Simulation summary

At the DFT (PBEsol) level, a neutral bromine-site vacancy (VBr) in rock salt caesium bromide [No. 225] (32-atom supercell, Br-rich conditions) shows a defect formation energy of 4.07 eV. According to HSEsol, an arsenic-on-tellurium substitution (AsTe) in cubic Hg3CdTe4 [No. 215] (12.5% As substitution) has a computed gap between filled and empty levels of 0.000 eV. According to DFT (r2SCAN), 3C-carborundum [No. 216] has a bulk modulus of 227 GPa. When it is measured, the bulk modulus is 224 GPa (β (cubic)). According to DFT (PBEsol), the (10-10) surface plane of hexagonal Zr3C2N [No. 182] (4.9 Å thin film) has a density of states within about 0.2 eV of the Fermi level of 0.589 states/eV per atom. At the DFT (LDA) level, a sodium-on-lithium substitution (NaLi) (site 2 of 5) in trigonal CuLi5Cl6 [No. 156] (1 of 15 replaced) (remark: doubtful: it includes the strain energy of another functional's geometry) shows a substitution energy of 0.33 eV. According to PET-OMAD-S (machine-learned potential), a nanosheet of β-gallium monoselenide [No. 194] (1L) (remark: doubtful: it includes the strain energy of another functional's geometry) has an energy of formation of -0.55 eV/atom. According to DFT (PBE), the (001) surface plane of monoclinic KSbS2 [No. 15] (8.9 Å thin film) has an electron affinity of 3.20 eV. At the MACE-MPA-0 (machine-learned potential) level, a neutral Ge vacancy (next to 3 Ge and 1 Si) in SnGeSi [P3m1] (36-atom cell, from the pure elements) shows a defect formation energy of 2.08 eV. At the MACE-MPA-0 (machine-learned potential) level, a neutral Co vacancy in Na2MnCoAs2 [P-4m2] (24-atom cell, from the pure elements) shows a defect formation energy of 0.85 eV. According to DFT (LDA), a neutral zirconium-site vacancy (VZr) in cubic TiZrBa2O6 [No. 225] (supercell size: 40 atoms) (remark: doubtful: the moment doesn't fit the electron count, so bands are partly filled on this k-mesh) has a net spin moment of the cell of 3.333 μB and a largest spin moment on one atom of 0.325 μB. At the SevenNet-0 (machine-learned potential) level, Zn2SeS [Cm] shows an energy of mixing from ZnSe and ZnS in the P63mc structure of 10.87 meV/atom. At the PET-OMAD-S (machine-learned potential) level, the (10-10) surface plane of rhombohedral InScF6 [No. 148] (4.9 Å thin film) (remark: doubtful: the cells may differ in a second way, such as a distortion that only some of them made, so their differences needn't come from the stated change) shows a surface energy of 0.47 J/m2. At the DFT (PBEsol) level, the (001) surface plane of anatase iridium(IV) oxide [No. 141] (12.1 Å thin film) shows a surface energy of 1.48 J/m2. At the DFT (LDA) level, tetragonal cadmium diphosphide [No. 98] shows an energy of formation of -0.09 eV/atom. According to DFT (PBE), PdNiAu2 [P4/mmm] (remark: without LO-TO splitting) has a top optical phonon of 205 cm-1. At the optB88-vdW level, the (001) surface plane of cubic Al12Nb [No. 204] (11.4 Å thin film) shows a work function of 4.39 eV. At the DFT (LDA) level, a nanosheet of trigonal zirconium disulphide [No. 164] (3L) shows a cleavage energy of 0.22 J/m2. According to DFT (r2SCAN), the (110) surface of MgAgSb [F-43m] (6.9 Å film) has a work function of 4.34 eV. According to vdW-DF-C09, molybdic anhydride-II [No. 11] has a hole mass (harmonic mean over directions) of 1.691 m_e. At the DFT (LDA) level, the (11-20) surface plane of trigonal CSi3 [No. 156] (3.4 Å thin film) shows an electron affinity of 4.63 eV. At the TPSS level, Laves phase CsBi2 [Fd-3m] (remark: doubtful) shows a density of states within about 0.4 eV of the Fermi level of 0.352 states/eV per atom. According to DFT (PBEsol), the (10-10) surface plane of wurtzite gallium monoarsenide [No. 186] (3.5 Å thin film) has a mean distance to the nearest neighbour of 2.425 Å, a distance between the film's outermost nuclei of 1.837 Å and a shortest distance between two atoms of 2.425 Å. At the DFT (LDA) level, a (001)-oriented film of vanadium disilicide (≈10 Å thick, V → Hf substitution at the outermost V sites) shows a mean distance to the nearest neighbour of 2.472 Å, a height between the outermost atoms of 8.878 Å and a distance from a replaced site to the nearest atom of the rest of the film of 2.600 Å. At the DFT (PBEsol) level, a neutral germanium self-interstitial (Ge_i) in monoclinic BeGeAsP [No. 6] (32-atom cell, chemical potentials of the pure elements) (remark: doubtful: it includes the strain energy of another functional's geometry) shows a defect formation energy of 2.40 eV.